Calculated properties

DFT (PBEsol) predicts that AgTi3S3 (P63/mmc) (remark: doubtful: it includes the strain energy of another functional's geometry) has an E_form of -0.91 eV atom⁻¹.
DFT (r2SCAN) gives Mg3As2P4 (P-43m) a mean atomic volume of 22.4 Å³/atom.